Pd5Ag2Bi (I4/mmm) was studied in r²SCAN, where its bulk modulus K equals 141 GPa.